[SOGGA] SnPb₃S₂Se₂ (Pmm2) (remark: without LO-TO splitting): ω_max(Γ) = 200 cm⁻¹